Calculated properties

trigonal Au8WSSe6 in P3m1; PET-OMAD-S (machine-learned potential) (remark: doubtful: it includes the strain energy of another functional's geometry); formation energy from the elements 0.4 eV/atom
BiRuO3 in R3c; DFT-PBE; density of states within about 0.2 eV of the Fermi energy 0.622 states/eV per atom
monoclinic BaPI in Cc, (100) plane strained biaxially by +1.2%; DFT-PBEsol; ΔE vs. the undeformed cell 0.461 meV per atom; ⟨σ_∥⟩ (tension positive) 0.189 GPa
orthorhombic W3O8 in Cmmm, (001) plane strained biaxially by -1.5%; DFT-PBE; V/N 11 Å³ per atom